Crystal; Symmetry; System; Theory; Remark; Result
triclinic Sn4Ge4SeSTe6; No. 2; -; rSCAN; doubtful: it includes the strain energy of another functional's geometry; ΔH_f -0.14 eV/atom
tetragonal FeCu3; No. 139; -; GGA-PBEsol; -; bulk modulus B_0 171 GPa
cubic Zr3GaC; No. 221; -; HSE; -; average volume per atom 18.0 Å³ per atom
tetragonal Sc4SiGeO10; No. 119; +4.5% shear strain between [110] and [001]; RS-DDH; -; calculated electronic band gap 5.38 eV